Computed values

Compound & Case & Theory & Remark & Zero-point correction to the activation energy of permeation (from H2 gas) [eV] & Zero-point correction to the activation energy of diffusion [eV] \\
\hline
excess hydrogen atom in a-MoN & mean over cells & r2SCAN & not checked against measurements; an unconverged hop may be higher; a learned potential made the glass & 0.04 & -0.09 \\